1. monoclinic HfO$_2$, $\mathrm{Nb_{Hf}}$-$\mathrm{v_{O}}$ pair, O site type: 4 × Hf at mean 2.20 Å, spin polarization 2 μB at q = -1 and 1 μB at q = -2: HISS (remark: such barriers missed their lab check, and real ones can be far lower) electron capture barrier E$_b$ (classical, CCD, initial charge state q = -1) 0.07 eV, nonradiative electron capture barrier in the Marcus approximation, charge state -1 before capture 0.08 eV